Computed values

## SnPb3O4 in I4mm, no. 107, two-dimensional crystal, 2 ML
rev-vdW-DF2 results
remark: doubtful
ionization potential (IP): 4.96 eV

## Ta3CN2 in R32, no. 155
r2SCAN meta-GGA results
density of states within about 0.4 eV of the Fermi energy: 0.427 states/eV per atom

## ordered Ga0.25Al0.75N in P3m1, no. 156, neutral Ga self-interstitial (Ga_{i}), relative to the pure elements, supercell of 32 atoms
DFT (PBEsol) results
formation energy E_f: 9.10 eV

## Sn2PbSeTe2 in P3m1, no. 156, (11-20) slab, 6.6 Å thick layer
DFT (PBEsol) results
ionization potential (IP): 4.44 eV

## NbO in Pm-3m, neutral Nb vacancy, 24-atom cell, O-rich
SevenNet-0 (machine-learned potential) results
formation energy E_f: -2.83 eV

## α-quartz SiO2 in P3_221, no. 154, (0001) slab, 10.9 Å thick layer
PBEsol+D3(BJ) results
remark: doubtful: it includes the strain energy of another functional's geometry
surface energy γ: 2.52 J m⁻²
experiment: SiO2 (quartz, P3121): mean surface energy 0.78 J/m² (powder)

## ordered In0.5Ga0.5Se, two-dimensional crystal
PBE0@PBE results
calculated band-gap energy: 3.32 eV

## Si3Ge2C3 in Fmm2, no. 42, (110) slab, 4.7 Å thick layer
DFT (PBE) results
remark: doubtful: it includes the strain energy of another functional's geometry
surface energy γ: 1.17 J m⁻²

## ordered ZnS0.75Te0.25 in P3m1, no. 156, (11-20) slab, 5.9 Å thick layer
RPBE results
electron affinity χ: 3.23 eV

## Sn3GeSSe7 in Pm, no. 6, two-dimensional crystal, 1L
PBE+D3(BJ) results
remark: doubtful
ionization potential (IP): 5.89 eV

## PbCdTe2 in R3m, no. 160, In replacing Cd (In_{Cd}), 1 of 7 replaced
PBE+D3(BJ) results
substitution energy E_sub: 0.09 eV

## TaSeS, two-dimensional crystal
DFT-LDA results
remark: doubtful: the cell and its end members may not have kept one structure
mixing energy relative to isostructural TaS2 and TaSe2 sheets: -6.449 meV atom⁻¹

## Mg10ZnCdO12 in P-1, no. 2
DFT (PBE) results
E_f: -2.44 eV atom⁻¹

## TiWRuCu in P4mm, no. 99, (110) slab, 6.6 Å thick layer
r2SCAN meta-GGA results
WF: 4.77 eV

## Ta2O2F3 in C2/c, no. 15, Sb replacing Ta (Sb_{Ta}), 1 of 8 replaced
optB88-vdW results
remark: doubtful
density of states within about 0.4 eV of the Fermi energy: 0.248 states/eV per atom

## Ge2Bi2Se5 in P-3m1, no. 164, two-dimensional crystal, 2 ML
PBE0@PBE results
calculated lowest direct band-gap energy E_dir: 1.358 eV

## SnSSe, neutral Sn vacancy defect (v_{Sn}) (next to 2 S and 4 Se) in a sheet, supercell of 27 atoms
RPBE results
remark: doubtful
ionization potential (IP): 5.76 eV

## BaSrZrSnO6 in I4/mmm, no. 139
rigid-ion Morse (force field) results
remark: doubtful: the cell and its end members may not have kept one structure
alloy formation enthalpy from the P4/mmm parent compounds Ba2ZrSnO6 and Sr2ZrSnO6: 1.242 meV atom⁻¹

## MoN in P6_3/mmc, no. 194, (11-20) slab, 4.2 Å thick layer
DFT (PBE) results
remark: doubtful: it includes the strain energy of another functional's geometry
surface energy γ: 2.43 J m⁻²

## NbSi3C4 in P3m1
PET-OMat-S (machine-learned potential) results
bulk modulus B0: 195 GPa

## Be2GaTi3 in P-3m1, no. 164
MACE-MPA-0 (machine-learned potential) results
E_f: -0.21 eV atom⁻¹

## TiNbC2 in R-3m, no. 166, (11-20) slab, 4.6 Å thick layer
DFT (PBE) results
WF: 3.92 eV

## PdCd3 in Pm-3m, no. 221, (111) slab, 4.8 Å thick layer
DFT (PBEsol) results
WF: 4.31 eV

## fluorite-type NiSi2
r2SCAN meta-GGA results
density of states within about 0.4 eV of the Fermi energy: 0.268 states/eV per atom